Calculated properties

## Ru (0001), bare, reaction [C8H19O3P]* + Ru(tmm)(CO)3 → [C8H19O3P]Ru(tmm)(CO)2* + CO (Ru(tmm)(CO)3 = tricarbonyl(trimethylenemethane)ruthenium) at a full inhibitor layer of octylphosphonic acid (bound by OctPO3H2 → PC8H18O3* + ½ H2; 5.7 per nm²), A = 1.57 nm² per cell
r²SCAN+rVV10 results
remark: not checked against measurements; a structure isn't fully relaxed; an inhibitor lifts off the surface, over an unknown barrier; from a constrained structure, not a true saddle
energy of the transition state with respect to the separated reactants: 3.78 eV
reaction barrier from the adsorbed state: 4.12 eV

## clean (100)-oriented TiN surface, reaction RuO4 → RuO3* + O* at a full inhibitor layer of methanethiol (bound by MeSH → CH3S* + ½ H2; 6.2 per nm²), A = 1.78 nm² per cell
optB88-vdW//r²SCAN+rVV10 results
remark: not checked against measurements; from a constrained structure, not a true saddle; includes a rearrangement of the surface
energy of the transition state with respect to the separated reactants: -4.58 eV
increase in TS energy caused by the inhibitor, relative to the uninhibited surface, each at its best site: 1.48 eV

## OH-terminated amorphous HfO2 (6.7 OH nm⁻²), reaction O-H* + ZrCp(NMe2)3 → O-Zr(C5H5)(NMe2)2* + HNMe2 (ZrCp(NMe2)3 = (cyclopentadienyl)tris(dimethylamido)zirconium) at a full inhibitor layer of aniline (bound by aniline + OH* → C6H6N* + H2O; 4.2 per nm²), A = 1.19 nm² per cell
optB88-vdW//r²SCAN+rVV10 results
remark: not checked against measurements; a surface atom is drawn up, over an unknown barrier; from a constrained structure, not a true saddle; one patch of a glass that a learned potential made
energy of the transition state with respect to the separated reactants: 0.91 eV
reaction barrier from the adsorbed state: 1.86 eV

## bare CoSi2(111), ending in a Si-Co-Si trilayer, reaction MoCl5 → MoCl4* + Cl* at a full inhibitor layer of butanethiol (bound by BuSH → C4H9S* + H*; 3.6 per nm²), 1.10 nm² cell
r²SCAN+rVV10 results
remark: not checked against measurements; from a constrained structure, not a true saddle
energy of the transition state with respect to the separated reactants: -1.51 eV
increase in TS energy caused by the inhibitor, relative to the uninhibited surface, each at its best site: 1.75 eV

## amorphous SiO2 with 4.1 OH per nm², reaction RuCpEt(CO)2 → Ru(C5H5)Et(CO)* + CO (RuCpEt(CO)2 = dicarbonyl(cyclopentadienyl)(ethyl)ruthenium) at a full inhibitor layer of bis(dimethylamino)dimethylsilane (bound by SiMe2(NMe2)2 + H* → SiC4H12N* + C2H7N; 2.1 per nm²), 1.45 nm² cell
rev-vdW-DF2//r²SCAN+rVV10 results
remark: not checked against measurements; from a constrained structure, not a true saddle; one patch of a glass that a learned potential made; the slab has a lower form
energy of the transition state with respect to the separated reactants: 2.29 eV
reaction barrier from the adsorbed state: 3.01 eV
increase in TS energy caused by the inhibitor, relative to the uninhibited surface, each at its best site: 0.88 eV

## W (110), bare, reaction HfCp2Cl2 → C10H9Cl2Hf* + H* (by C-H scission; HfCp2Cl2 = dichlorobis(cyclopentadienyl)hafnium) at a full inhibitor layer of aniline (bound by aniline → C6H6N* + ½ H2; 2.7 per nm²), A = 1.48 nm² per cell
rev-vdW-DF2//r²SCAN+rVV10 results
remark: not checked against measurements
energy of the transition state with respect to the separated reactants: 0.98 eV
reaction barrier from the adsorbed state: 1.77 eV
increase in TS energy caused by the inhibitor, relative to the uninhibited surface, each at its best site: 2.85 eV
ΔE, separated reactants → adsorbed products: -0.10 eV

## Co (0001), bare, reaction [C4H9S]* + CoCp2 → C5H5* + [C4H9S]Co(C5H5) (CoCp2 = bis(cyclopentadienyl)cobalt) at a full inhibitor layer of butanethiol (bound by BuSH → C4H9S* + ½ H2; 6.1 per nm²), less one molecule per cell,, A = 1.47 nm² per cell
r²SCAN+rVV10 results
remark: not checked against measurements; a structure isn't fully relaxed; an inhibitor lifts off the surface, over an unknown barrier; from a constrained structure, not a true saddle; its electronic state is in doubt
energy of the transition state with respect to the separated reactants: 2.18 eV
reaction barrier from the adsorbed state: 2.71 eV

## amorphous MoO3, OH coverage 4.1 nm⁻² (native MoOx model), reaction MoCl5 → MoCl4* + Cl* at a full inhibitor layer of acetic acid (bound by AcOH + OH* → C2H3O2* + H2O; 4.1 per nm²), A = 1.46 nm² per cell
HSE06-D3(BJ)//r²SCAN+rVV10 results
remark: not checked against measurements; a structure isn't fully relaxed; from a constrained structure, not a true saddle; its electronic state is in doubt; may be too low, as electrons probably enter the slab's coarsely sampled conduction band; one patch of a glass that a learned potential made; the reference layer relaxed to a lower form; the top may be a constrained point on the way into the layer
energy of the transition state with respect to the separated reactants: -0.63 eV
increase in TS energy caused by the inhibitor, relative to the uninhibited surface, each at its best site: -0.20 eV

## OH-terminated amorphous Al2O3 (7.2 OH nm⁻²), reaction O-H* + MoO2(acac)2 → O-MoO2(acac)* + Hacac (MoO2(acac)2 = bis(acetylacetonato)dioxomolybdenum) at a full inhibitor layer of acetylacetone (enol) (bound by Hacac + OH* → C5H7O2* + H2O; 3.6 per nm²), A = 1.11 nm² per cell
r²SCAN+rVV10 results
remark: not checked against measurements; one patch of a glass that a learned potential made; the slab has a lower form
energy of the transition state with respect to the separated reactants: 1.62 eV
ΔE, separated reactants → adsorbed products: -0.07 eV
overall energy change of reaction from isolated reactants to isolated products: 0.22 eV

## Mo (110), bare, reaction MoO2Br2 → MoO2Br* + Br* at a full inhibitor layer of butanethiol (bound by BuSH → C4H9S* + ½ H2; 5.9 per nm²), A = 1.54 nm² per cell
rev-vdW-DF2//r²SCAN+rVV10 results
remark: not checked against measurements; the inhibitors move aside, over an unknown barrier; the top may be a constrained point on the way into the layer
energy of the transition state with respect to the separated reactants: 1.44 eV

## Cu (111), bare, reaction [C2H3O2]* + HfCpCl3 → Cl* + [C2H3O2]Hf(C5H5)Cl2* (HfCpCl3 = trichloro(cyclopentadienyl)hafnium) at a full inhibitor layer of acetic acid (bound by AcOH → C2H3O2* + ½ H2; 6.7 per nm²), A = 1.48 nm² per cell
optB88-vdW//r²SCAN+rVV10 results
remark: not checked against measurements
energy of the transition state with respect to the separated reactants: 0.47 eV
reaction barrier from the adsorbed state: 1.02 eV
ΔE, separated reactants → adsorbed products: -0.88 eV

## W native oxide, modeled as a-WO3 with 4.1 OH/nm², reaction Mo(PhEt)2 → C16H19Mo* + H* (by C-H scission; Mo(PhEt)2 = bis(ethylbenzene)molybdenum), A = 1.46 nm² per cell
HSE06-D3(BJ)//r²SCAN+rVV10 results
remark: r2SCAN+rVV10 missed its lab check on barriers; a lower path may exist; its electronic state is in doubt; one patch of a glass that a learned potential made
energy of the transition state with respect to the separated reactants: 2.29 eV